Calculated properties

According to hybrid DFT (HSE06), HoP5 in P2_1/m (remark: 4f levels left out) has a theoretical E_gap of 0.67 eV.